First-principles data

According to PBEsol at r2SCAN's lattice, a defect pair of selenium replacing phosphorus and hydrogen in an interstitial position in zinc-blende InP (charge 0, C3v symmetry) has a H-In bond distance at the defect in the 64-site cell with one k-point of 1.893 angstrom.